At the DFT-PBEsol level, ordered CdSn₀.₅Si₀.₅P₂ (I4̄) shows an effective mass of electrons of 0.11 m_e.

According to DFT (r2SCAN), MgVPO₆ (Cm) (remark: doubtful) has an effective mass of electrons of 2.65 m_e.

At the BEEF-vdW level, Ge₃SeTe₂ (Pmmn) (remark: doubtful) shows an effective mass of electrons of 0.15 m_e.

At the DFT (r2SCAN) level, Zn₄O₃S (I4̄2m) (-1.6% uniaxial strain along [110]) shows an effective mass of electrons of 0.18 m_e.